DFT results

According to r²SCAN+rVV10, La0.69Hf0.26Zr0.05O1.655 glass (remark: a learned potential made the glass; this method failed its lab check; its conductivities tend to be low) has an Allen-Feldman thermal conductivity at 600 K of 0.822 W/(m·K).